tetragonal strontium titanium trioxide, (Na_Sr–Na_Sr) defect complex, charge -1, spin 1/2, about C1 symmetry, nucleus: O with 2 Ti at 1.90 to 1.98 Å and 2 Sr at 2.69 to 2.73 Å, 2.72 Å from the atom with the most spin, mean of 2 alike by DD-PBE0 on HSE06 geometries (remark: this charge is never the stable one; some of the distortion may be the host's own; the sign means little, as η is near 1) -> CQ(¹⁷O) -1.28 MHz
iPrOH adsorbed on bare β-Si3N4(0001), coverage 0.67 per nm², reacted: split into C3H7O (on Si) and H (on N), 1 O-H bond opened by HSE06-D3//r²SCAN+rVV10 (remark: not checked against measurements; the surface is metastable, as it has a lower form; other products may be lower) -> reactive adsorption energy E_ads vs. gas-phase adsorbate (more negative = stronger binding) -4.04 eV
a-HfO2/a-SiO2 stack, O atom (bonded to 2 Si at 1.67 to 1.71 Å and 1 Hf at 2.44 Å; 3.2 Å from the defect's centre; 1.5 Å into the amorphous SiO2 from the interface) at interstitial H (charge +1; 0.1 Å into the amorphous SiO2 from the interface) in a stack by PBEsol ΔSCF on HSE06 geometries (remark: atoms' shifts narrowly missed their lab check; one small model of the interface; includes this model's interface dipole) -> O 1s binding energy shift relative to the average inside the defect-free amorphous HfO2 2.49 eV, oxygen 1s chemical shift excluding final-state screening, referred to the average photoemission line inside the amorphous HfO2 film without the defect 1.53 eV, final-state contribution to the O 1s core-level shift relative to the mean line inside defect-free amorphous HfO2 0.96 eV
amorphous phase of In-Ga-Zn-O with 10:1:1 cation stoichiometry, Zn atom (neighbours O at 1.91, 2.02 and 2.03 Å; H at 1.54 Å; nearest metal Ga at 3.04 Å; 1.54 Å from the defect) at an O vacancy with one H 3.3 Å away (charge -1; as H on metal; the missing O was bonded to 2 Ga and 1 Zn; the metals nearest to the vacant site are Ga at 1.6 Å, In at 2.0 Å, Ga at 2.2 Å, Zn at 3.3 Å and In at 3.7 Å) by r²SCAN (remark: not checked against measurements; a learned potential made the glass; it may ionize in a larger cell; metals trap two of the electrons, and in HSE06 such forms are almost never as stable as charge +1; includes a lasting rearrangement of the glass; without the cell's charged background, about 0.2 eV higher per unit of positive charge; with the core hole its sign may differ) -> initial-state ΔBE(Zn 1s) vs. the Zn mean in the defect-free film 0.24 eV, Zn 1s BE shift (initial state only, same atom, defective minus pristine) 0.19 eV
fluorinated monoclinic ZrO2(-111), with 18.0 F per nm², ligand transfer F* + Si(CH3)3(NMe2) → NMe2* + SiF(CH3)3, which hands NMe2 to a top Zr atom (originally bonded to 5 F and 3 O), 1.33 nm² cell by RPBE//r²SCAN+rVV10 (remark: r2SCAN+rVV10 missed its lab check on barriers; a lower path may exist; the starting site has a lower form; the surface is metastable, as it has a lower form) -> activation energy Ea, referenced to the adsorbed state 1.37 eV, energy of the transition state relative to the isolated reactants 1.86 eV, reverse barrier from the adsorbed products 1.55 eV, maximum energy climb along the path through desorption, from any state to a later one 1.86 eV
diamond cubic elemental silicon (Fd-3m), (Sb_Si–Se_Si) defect complex, charge 0, spin 1/2, about C3v symmetry, nucleus: Si with 4 Si at 2.35 to 2.36 Å, 3.86 Å from the atom with the most spin, mean of 3 alike by HSE06 (remark: probably depends on the cell's size) -> N↑ − N↓ in the atom's Voronoi cell 0.011 electrons, site-projected net spin of s character (PAW sphere) 0.002 electrons, integrated p spin density inside the atomic PAW sphere 0.001 electrons
α-cristobalite SiO2(101) surface with 4.9 single silanol groups per nm², band of the O-H stretch of weakly hydrogen-bonded OH bonded to Si (2 modes per cell) at the reacting site after the step O-H* + SiMe3(NMe2) → O-SiMe3* + HNMe2, slab model with a cell area of 1.6 nm² by r²SCAN+rVV10 (remark: such values missed their lab check in r2SCAN+rVV10; the product may have lower forms; rough for a hydrogen-bonded group) -> anharmonic vibrational frequency in the Morse approximation 3584 cm-1
a Si dangling bond (backed by three C) near the interface of nitrided SiO2 on the polar faces of 4H-SiC, 0.7 Å into the 4H-SiC from interface 1, the Si face, (0001), of 4H-SiC against nitrided SiO2, total charge 0, reaction: Si-H + HCl → Si-Cl + H2 by HSE06 (remark: one path at one site in one model; the products have a lower arrangement; not checked against measurements) -> final-state energy EFS measured from the neutral passivated site and gas-phase HCl at infinite separation 1.53 eV